Computed values

[r2SCAN+rVV10] SrZnOSe (P63mc): flatness of the equilibrium shape = 1, mean surface energy of the equilibrium shape = 0.77 J/m²